{"compound": "TiMgN₂", "space_group": "R3̄m, No. 166", "method": "the study of doping limits (r2SCAN+rVV10, against HSE06's band edges)", "n-type Fermi-level pinning position below the conduction band edge [eV]": -0.27, "p-type pinning energy relative to the VBM [eV]": 0.74, "max(n-type doping limit below CBM, p-type doping limit above VBM) [eV]": 0.74}
{"compound": "Ag₂SiS₃", "space_group": "Cmc2₁, No. 36", "method": "the study of doping limits (r2SCAN+rVV10, against HSE06's band edges)", "n-type Fermi-level pinning position below the conduction band edge [eV]": 1.09, "p-type pinning energy relative to the VBM [eV]": -0.27}
{"compound": "MgBeSn2P4", "space_group": "I-4", "method": "the study of doping limits (r2SCAN, against HSE06's band edges)", "n-type Fermi-level pinning position below the conduction band edge [eV]": 0.22, "p-type pinning energy relative to the VBM [eV]": 0.59}
{"compound": "CuPt-ordered AlGaAs₂", "method": "the study of doping limits (r2SCAN, against HSE06's band edges)", "n-type Fermi-level pinning position below the conduction band edge [eV]": -0.34, "p-type pinning energy relative to the VBM [eV]": -0.52}
{"compound": "SnIn₂ZnO₆", "space_group": "R3, No. 146", "method": "the study of doping limits (r2SCAN+rVV10, against HSE06's band edges)", "n-type Fermi-level pinning position below the conduction band edge [eV]": -0.786, "p-type pinning energy relative to the VBM [eV]": 2.33}
{"compound": "GeSiS₄", "space_group": "I4̄, No. 82", "method": "the study of doping limits (r2SCAN+rVV10, against HSE06's band edges)", "n-type Fermi-level pinning position below the conduction band edge [eV]": 0.32, "p-type pinning energy relative to the VBM [eV]": 0.12, "lower of the n-type and p-type doping limits [eV]": 0.12}
{"compound": "InBiBa₂S₅", "space_group": "Cmc2₁, No. 36", "method": "the study of doping limits (r2SCAN+rVV10, against HSE06's band edges)", "n-type Fermi-level pinning position below the conduction band edge [eV]": 0.36}
{"compound": "Sn₂CdBeP₄", "space_group": "I4̄, No. 82", "method": "the study of doping limits (r2SCAN, against HSE06's band edges)", "n-type Fermi-level pinning position below the conduction band edge [eV]": 0.15, "p-type pinning energy relative to the VBM [eV]": 0.22, "lower of the n-type and p-type doping limits [eV]": 0.15}
{"compound": "AlKSb₄", "space_group": "Pnma, No. 62", "method": "the study of doping limits (r2SCAN+rVV10, against HSE06's band edges)", "n-type Fermi-level pinning position below the conduction band edge [eV]": -0.56, "p-type pinning energy relative to the VBM [eV]": -0.25}
{"compound": "NaScTiO4", "space_group": "Pmc21", "method": "the study of doping limits (r2SCAN, against HSE06's band edges)", "n-type Fermi-level pinning position below the conduction band edge [eV]": 0.40}
{"compound": "GaZnAgSe₃", "space_group": "Cm, No. 8", "method": "the study of doping limits (r2SCAN+rVV10, against HSE06's band edges)", "n-type Fermi-level pinning position below the conduction band edge [eV]": 0.36, "p-type pinning energy relative to the VBM [eV]": -0.09, "lower of the n-type and p-type doping limits [eV]": -0.09}
{"compound": "Cd₂HgS₃", "space_group": "Cc, No. 9", "method": "the study of doping limits (r2SCAN+rVV10, against HSE06's band edges)", "n-type Fermi-level pinning position below the conduction band edge [eV]": -0.50, "p-type pinning energy relative to the VBM [eV]": 0.18, "lower of the n-type and p-type doping limits [eV]": -0.50}